Simulation summary

r²SCAN + spin-orbit coupling run on MgTiSiO5 [Cc], electrons finished: Seebeck coefficient at 600 K (doping 1e+18 per cm³) = -793 μV/K, Seebeck coefficient at 600 K (doping 1e+19 per cm³) = -595 μV/K, Seebeck coefficient at 600 K (doping 1e+20 per cm³) = -398 μV/K, Seebeck coefficient at 600 K (doping 1e+21 per cm³) = -211 μV/K
HSE06 + spin-orbit coupling run on Ag3Sc3TiS8 [R-3m], holes finished: Seebeck coefficient at 600 K (doping 1e+18 per cm³) = 677 μV/K, Seebeck coefficient at 600 K (doping 1e+19 per cm³) = 480 μV/K, Seebeck coefficient at 600 K (doping 1e+20 per cm³) = 291 μV/K, Seebeck coefficient at 600 K (doping 1e+21 per cm³) = 121 μV/K
r²SCAN + spin-orbit coupling run on CaNb2O3(PO4)2 [C2/c, monoclinic], holes in the valence band (remark: The holes are so heavy that they may hop rather than move in bands, which the calculation assumes) finished: Seebeck coefficient at 600 K (doping 1e+18 per cm³) = 757 μV/K, Seebeck coefficient at 600 K (doping 1e+19 per cm³) = 558 μV/K, Seebeck coefficient at 600 K (doping 1e+20 per cm³) = 361 μV/K, Seebeck coefficient at 600 K (doping 1e+21 per cm³) = 174 μV/K
HSE06 + spin-orbit coupling run on Ag2GaBS4 [I-4, tetragonal], electron carriers finished: Seebeck coefficient at 600 K (doping 1e+18 per cm³) = -394 μV/K, Seebeck coefficient at 600 K (doping 1e+19 per cm³) = -205 μV/K, Seebeck coefficient at 600 K (doping 1e+20 per cm³) = -68 μV/K
HSE06 + spin-orbit coupling run on GaSiTe3 [P-31m], electrons finished: Seebeck coefficient at 600 K (doping 1e+18 per cm³) = -303 μV/K, Seebeck coefficient at 600 K (doping 1e+19 per cm³) = -364 μV/K, Seebeck coefficient at 600 K (doping 1e+20 per cm³) = -185 μV/K, Seebeck coefficient at 600 K (doping 1e+21 per cm³) = -56 μV/K
r²SCAN + spin-orbit coupling run on YPd2Bi [Fm-3m, cubic], holes in the valence band (remark: The undoped crystal's own electrons and holes change the coefficient by 10 μV/K or more up to 10²¹ per cm³ at 300 K, up to 10²¹ at 600 K and up to 10²¹ at 900 K, and the second set's often at heavier doping and lower temperature too. Those values hang on the overlap, and on giving electrons and holes the same relaxation time. HSE06 gives these bands no gap) finished: Seebeck coefficient at 600 K (doping 1e+18 per cm³) = 5 μV/K, Seebeck coefficient at 600 K (doping 1e+19 per cm³) = 5 μV/K, Seebeck coefficient at 600 K (doping 1e+20 per cm³) = 6 μV/K, Seebeck coefficient at 600 K (doping 1e+21 per cm³) = 19 μV/K
r²SCAN + spin-orbit coupling run on KAlF4 [P21/m, monoclinic], electron carriers finished: Seebeck coefficient at 600 K (doping 1e+18 per cm³) = -511 μV/K, Seebeck coefficient at 600 K (doping 1e+19 per cm³) = -315 μV/K, Seebeck coefficient at 600 K (doping 1e+20 per cm³) = -137 μV/K
HSE06 + spin-orbit coupling run on LaY15O24 [C2, monoclinic], holes in the valence band (remark: The holes are so heavy that they may hop rather than move in bands, which the calculation assumes) finished: Seebeck coefficient at 600 K (doping 1e+18 per cm³) = 790 μV/K, Seebeck coefficient at 600 K (doping 1e+19 per cm³) = 592 μV/K, Seebeck coefficient at 600 K (doping 1e+20 per cm³) = 394 μV/K, Seebeck coefficient at 600 K (doping 1e+21 per cm³) = 198 μV/K
HSE06 + spin-orbit coupling run on AgMg2AlSe4 [I-42m, tetragonal], holes in the valence band finished: Seebeck coefficient at 600 K (doping 1e+18 per cm³) = 784 μV/K, Seebeck coefficient at 600 K (doping 1e+19 per cm³) = 586 μV/K, Seebeck coefficient at 600 K (doping 1e+20 per cm³) = 387 μV/K, Seebeck coefficient at 600 K (doping 1e+21 per cm³) = 189 μV/K
HSE06 + spin-orbit coupling run on langasite-type Ca3Al3TaSi2O14, holes in the valence band finished: Seebeck coefficient at 600 K (doping 1e+18 per cm³) = 807 μV/K, Seebeck coefficient at 600 K (doping 1e+19 per cm³) = 608 μV/K, Seebeck coefficient at 600 K (doping 1e+20 per cm³) = 410 μV/K, Seebeck coefficient at 600 K (doping 1e+21 per cm³) = 212 μV/K
r²SCAN + spin-orbit coupling run on Mg3Al14O24 [Cm, monoclinic], electron carriers finished: Seebeck coefficient at 600 K (doping 1e+18 per cm³) = -466 μV/K, Seebeck coefficient at 600 K (doping 1e+19 per cm³) = -271 μV/K, Seebeck coefficient at 600 K (doping 1e+20 per cm³) = -105 μV/K
HSE06 + spin-orbit coupling run on Ba2Pt3O8 [C2/m], holes finished: Seebeck coefficient at 600 K (doping 1e+18 per cm³) = 690 μV/K, Seebeck coefficient at 600 K (doping 1e+19 per cm³) = 492 μV/K, Seebeck coefficient at 600 K (doping 1e+20 per cm³) = 295 μV/K, Seebeck coefficient at 600 K (doping 1e+21 per cm³) = 112 μV/K
r²SCAN + spin-orbit coupling run on Sr3AlSb3 [Cmce, orthorhombic], electron carriers (remark: The undoped crystal's own electrons and holes change the coefficient by 10 μV/K or more up to 10¹⁹ per cm³ at 900 K, and the second set's often at heavier doping and lower temperature too. Those values hang on the gap, and on giving electrons and holes the same relaxation time. r2SCAN usually makes a gap too narrow. HSE06 gives these bands a gap of 0.83 eV) finished: Seebeck coefficient at 600 K (doping 1e+18 per cm³) = -503 μV/K, Seebeck coefficient at 600 K (doping 1e+19 per cm³) = -315 μV/K, Seebeck coefficient at 600 K (doping 1e+20 per cm³) = -156 μV/K, Seebeck coefficient at 600 K (doping 1e+21 per cm³) = -59 μV/K
r²SCAN + spin-orbit coupling run on ThCN [C2/m, monoclinic], holes in the valence band finished: Seebeck coefficient at 600 K (doping 1e+18 per cm³) = 685 μV/K, Seebeck coefficient at 600 K (doping 1e+19 per cm³) = 487 μV/K, Seebeck coefficient at 600 K (doping 1e+20 per cm³) = 289 μV/K, Seebeck coefficient at 600 K (doping 1e+21 per cm³) = 98 μV/K
HSE06 + spin-orbit coupling run on RbPaF6 [Cmme, orthorhombic], electron carriers (remark: The electrons are so heavy that they may hop rather than move in bands, which the calculation assumes) finished: Seebeck coefficient at 600 K (doping 1e+18 per cm³) = -796 μV/K, Seebeck coefficient at 600 K (doping 1e+19 per cm³) = -598 μV/K, Seebeck coefficient at 600 K (doping 1e+20 per cm³) = -399 μV/K, Seebeck coefficient at 600 K (doping 1e+21 per cm³) = -193 μV/K
HSE06 + spin-orbit coupling run on ordered In0.25Ga0.75N [Cm, monoclinic], holes in the valence band finished: Seebeck coefficient at 600 K (doping 1e+18 per cm³) = 666 μV/K, Seebeck coefficient at 600 K (doping 1e+19 per cm³) = 469 μV/K, Seebeck coefficient at 600 K (doping 1e+20 per cm³) = 283 μV/K, Seebeck coefficient at 600 K (doping 1e+21 per cm³) = 141 μV/K